Q: What does r2SCAN+rVV10 give for a short-circuited VN(111)/ZrO2(111)/VN(111) capacitor with a ferroelectric Pca2_1 film and V-terminated electrodes (6-cation-layer film, NaCl-type VN coherently strained to it, single domain, atomically abrupt interfaces, cubic fluorite as the polarization reference) (remark: not checked against measurements; the electrode is strained by up to 6.5%; an electrode reconstructed; the film became distorted at an interface)?
A: The out-of-plane polarization in the film's middle as a share of the bulk's is 112 %.

Q: What does DFT-PBEsol give for NbRhP in Pnma (r2SCAN structure, axes b < a < c)?
A: The ballistic conductance per area (across the (111) plane) is 0.487 ×10¹⁵ S/m².

Q: What does DFT-r2SCAN give for the Σ21 (541)[-111] symmetric tilt grain boundary in CsCl-type NiAl (remark: not checked against measurements)?
A: The work of separation is 2.64 J/m².

Q: What does DFT-PBEsol give for Mo in hcp Ru at the symmetric tilt grain boundary with boundary plane (20-21) and rotation axis [1-210] (1 solute atom per 0.72 nm²) (remark: only its sign in r2SCAN was checked against measurements)?
A: The Rice-Wang change in the work of separation per solute atom (negative if embrittling) (solute left where the cleavage finds it) is 0.13 eV.

Q: What does PBEsol (partly with r2SCAN force constants) + T-matrix and Boltzmann transport give for substitutional C on the Al site in wurtzite aluminium nitride in P6_3mc, No. 186 (charge state -1, off-center C, free-carrier scattering neglected, defect concentration 1×10²⁰ cm⁻³) (remark: the same calculation in r2SCAN missed its lab check on dopants that give free carriers)?
A: The mean phonon-defect scattering rate from the mass change alone (2 THz) is 0.039 ns⁻¹, the mean phonon-defect scattering rate from the mass change alone (3 THz) is 0.19 ns⁻¹, the mean phonon-defect scattering rate from the mass change alone (4 THz) is 0.60 ns⁻¹, the mean phonon-defect scattering rate from the mass change alone (6 THz) is 3.3 ns⁻¹, the mean phonon-defect scattering rate from the mass change alone (8 THz) is 19 ns⁻¹ and the mean phonon-defect scattering rate from the mass change alone (12 THz) is 62 ns⁻¹.

Q: What does r2SCAN+rVV10 give for (100)-(2×1) Si0.5Ge0.5 with a single H on each dimer atom, having adsorbed 2.4 HCl per nm² (1.23 nm² supercell) (remark: a rebuilt layer, which a real surface needn't reach; from a provisional projection; one random arrangement of the alloy)?
A: The mean ICOHP of the intact back bonds to Ge, Si before the modification (surface Si bonded to 1 H of the added atoms) is -5.48 eV and the mean ICOHP of the intact back bonds to Ge, Si after the modification (surface Si bonded to 1 H of the added atoms) is -5.50 eV.

Task: estimate the DFT-PBEsol result for the Σ81 (778)[1-10] symmetric tilt grain boundary in bcc Mo (remark: the same calculation in r2SCAN missed its lab check).
Answer: grain boundary energy 2.052 J/m²

Q: What does harmonic transition-state theory on r2SCAN+rVV10//rev-vdW-DF2 give for the TiCl4* + H* -> TiCl3* + HCl* step on the Al-terminated Al3Ti(110) slab (remark: the same calculation in rev-vdW-DF2 missed its lab check on barriers; may include the slab's own magnetism)?
A: The log10 of the forward rate constant in s⁻¹ (200 °C, per site at unit coverages) is -5.5, the log10 of the forward rate constant in s⁻¹ (300 °C, per site at unit coverages) is -2.1, the log10 of the forward rate constant in s⁻¹ (400 °C, per site at unit coverages) is 0.4 and the log10 of the backward rate constant in s⁻¹ (300 °C, per site at unit coverages) is 10.5.

Task: estimate the HSE06 on r2SCAN geometries result for a Ga atom (bonded to 4 O at 1.83 to 1.92 Å) (the higher in coupling of 2 such) in amorphous Ga-Zn oxide (Ga:Zn = 2:1) (defect-free, quenched sample 1) (remark: such values missed their lab check; a learned potential made the glass; the sign means little, as η is near 1).
Answer: quadrupole coupling C_Q of ⁷¹Ga 16.4 MHz

Task: estimate the r2SCAN+rVV10 result for tetragonal (P42/nmc) Hf0.5Zr0.5O2 with La on 6.25% of the cation sites, Si on 3.12% of the cation sites and compensating vacancies on 1.56% of the O sites (stress-free, one quasi-random Zr15Hf14La2SiO63 cell).
Answer: effective coordination number of La 7.8, mean bond length of La 2.429 Å, effective coordination number of Hf 6.7, mean bond length of Hf 2.140 Å, effective coordination number of Zr 6.5 and mean bond length of Zr 2.143 Å

Q: What does HSE06-D3(BJ)//r2SCAN+rVV10 give for the etch step (*O)(*Si)(*SiF)SiF + F(g) → (*Si)(*SiF)SiF2 + *O• (F• breaking the Si-O back bond, from the Si side; O inserted in one of its back bonds) on Si(100)-(2×1), with one F on each dimer atom (1.18 nm² cell) (remark: not checked against measurements; other bonds change too)?
A: The reaction energy (from the separated reactants to the product) is -2.64 eV and the reaction energy (from the separated reactants to the product, at the best site found) is -2.62 eV.

Q: What does HISS give for O vacancy with 2 added F atoms near the amorphous HfO2/amorphous In3GaZn2O8 interface (depth in a-HfO2 = 0.0 Å, relative to interface 2) (remark: one site in one model; not checked against measurements)?
A: The binding energy (positive if bound) relative to 2 free F atoms (charge 0 before and after) is 10.60 eV.

Q: What does DFT-HSE06 give for an O atom (bonded to 2 Si at 1.63 to 1.65 Å with an angle of 122°; 5.6 Å into the amorphous SiO2 from the interface) in a stack of nitrided SiO2 layer on (001)-oriented Si (remark: one small model of the interface)?
A: The intrinsic-atomic-orbital (IAO) charge of O (ground state) is -0.92 e.

Q: What does optB88-vdW//rev-vdW-DF2 give for SiCl(ads) on Rh(211) (supercell area of 1.07 nm²) (remark: the surface itself rearranges)?
A: The mean formation energy per adsorbate (11.2 per nm², against SiH4(g), HCl(g) and H2(g)) is -2.37 eV.

Q: What does ωB97M-V/SMD//B3LYP-D4 give for the aqueous cleavage of the Si-O bond of Si(OSiH3)2(CH3)-OSiH3 (a cluster model of a low-k organosilicate) by water (helped by H2PO4⁻) (associative attack at 1 molar etchant, with 3 more water molecules included explicitly) (remark: this method missed its lab check)?
A: The electronic energy of the reactant complex relative to the separated reactants is -33.9 kJ/mol, the electronic energy of the first transition state relative to the separated reactants (Si-O forms) is 10.9 kJ/mol, the electronic energy of the first intermediate relative to the separated reactants (adduct) is 2.9 kJ/mol, the electronic energy of the second transition state relative to the separated reactants (H transfer) is 20.3 kJ/mol, the electronic energy of the second intermediate relative to the separated reactants (adduct) is 14.8 kJ/mol and the electronic energy of the third transition state relative to the separated reactants (Si-O breaks and H transfer) is 24.0 kJ/mol.

Q: What does optB88-vdW//rev-vdW-DF2 give for the reaction Al(MeCp)I2* → Al(MeCp)I* + I* on Al/Sc-terminated Al3Sc(111) (remark: this method puts whole depositions too far uphill; an adsorbate has partly split)?
A: The reaction energy (each species adsorbed separately) is -0.05 eV.

Q: What does scalar-relativistic Hartree-Fock give for an isolated pair of neutral Zr and Pd atoms (lowest electronic state found, head-on collision, by centre-of-mass energy) (remark: not checked against measurements)?
A: The distance of closest approach (at 1 eV) is 2.019 Å, the distance of closest approach (at 3 eV) is 1.848 Å, the distance of closest approach (at 10 eV) is 1.616 Å, the distance of closest approach (at 30 eV) is 1.391 Å, the distance of closest approach (at 100 eV) is 1.135 Å and the distance of closest approach (at 300 eV) is 0.912 Å.

Q: What does ωB97M-V//r2SCAN+rVV10 give for the ligand transfer F* + Si(CH3)4 → CH3* + SiF(CH3)3, which hands CH3 to a top La atom (originally bonded to 9 F) on (0001) surface of LaF3 (1.33 nm² supercell) (remark: not checked against measurements)?
A: The adsorption energy before reaction (negative if bound) is -0.55 eV.

Task: estimate the HSE06-D3(BJ)//r2SCAN+rVV10 result for an inhibitor layer of butyltrihydroxysilane (bound by Si(nBu)(OH)3 + OH* → SiC4H11O3* + H2O) on amorphous HfO2 with 6.7 OH per nm² (1.19 nm² cell) (remark: r2SCAN+rVV10 missed its lab check on layers' densities and losses; one patch of a glass that a learned potential made; sensitive to the site; some protons have moved).
Answer: reaction energy per added molecule (from 0 to 0.8 per nm²) -1.77 eV, reaction energy per added molecule (from 0.8 to 1.7 per nm²) -1.43 eV, reaction energy per added molecule (from 1.7 to 2.5 per nm²) -1.03 eV, reaction energy per added molecule (from 2.5 to 3.3 per nm²) -1.12 eV, reaction energy per added molecule (from 3.3 to 4.2 per nm²) -0.51 eV and reaction energy per added molecule (from 4.2 to 5 per nm²) -0.11 eV

Task: estimate the r2SCAN-D4/SMD//B3LYP-D4 result for the hydrolytic cleavage by H3O⁺(aq) of the Si–N bond in Si(NHSiH3)(OSiH3)(OH)-NHSiH3 (a molecular model of SiO_xN_y) (associative pathway, second alternative to the lowest one located, 3 additional explicit waters, etchant concentration 1 mol/L) (remark: this method missed its lab check; ωB97M-V's Si-N barriers are far below those from measured etch rates).
Answer: Gibbs energy barrier at 25 °C (largest rise from the reactants or any minimum reached first) 50.6 kJ/mol

Q: What does r2SCAN+rVV10 give for O2/a-Al2O3 (7.2 F nm⁻²) (undissociated, 0.90 molecules/nm²) (remark: one small patch, and a learned potential made the glass; the surface is metastable, as it has a lower form)?
A: The deformation energy of the surface is 0.04 eV, the deformation energy of the adsorbate is 0.00 eV, the interaction energy of the deformed adsorbate and surface is -0.32 eV, the nonlocal dispersion term of the adsorption energy is -0.09 eV, the zero-point energy change on adsorption is 0.03 eV and the highest harmonic wavenumber of the adsorbate is 1610 cm-1.

Q: What does DFT-r2SCAN give for As on Si's site next to interstitial H in alpha-quartz SiO2 in P3221 (charge 0, C1 symmetry, local vibrational mode: the 2nd highest of 4, in a phonon gap) (remark: its lab check passed, but had no case like this)?
A: The harmonic wavenumber is 1014 cm-1 and the harmonic wavenumber (D in place of the defect's H) is 985 cm-1.

Task: estimate the HSEsol result for the F-Mg pair (F_O–Mg_In) in bixbyite diindium trioxide in Ia-3, No. 206 (lowest-energy configuration for each charge state) (remark: the supercell may bias an open shell's anisotropy; not checked against measurements).
Answer: slope of the formation energy with tensile biaxial strain in the (001) plane (charge +1, Fermi level at the valence band top, minimum over orientations) -1 meV/%, slope of the formation energy with tensile biaxial strain in the (001) plane (charge +1, Fermi level at the valence band top, maximum over orientations) 54 meV/%, slope of the formation energy with tensile strain under uniaxial stress along [110] (charge +1, Fermi level at the valence band top, minimum over orientations) -3 meV/% and slope of the formation energy with tensile strain under uniaxial stress along [110] (charge +1, Fermi level at the valence band top, maximum over orientations) 25 meV/%

Q: What does r2SCAN molecular dynamics give for one impact of a neutral 8 eV He atom on clean W(100) surface (incident along the normal, on a line that passes 1.87 Å from W at the top and 1.94 Å from W at the top, slab at 0 K) (remark: one trajectory, not a mean)?
A: The kinetic energy of the atoms that stay (at the run's end, after 113 fs) is 0.33 eV, the gain in potential energy (at the run's end, after 113 fs) is 0.28 eV and the energy carried off by the damping that stands for the surrounding solid (at the run's end, after 113 fs) is 0.01 eV.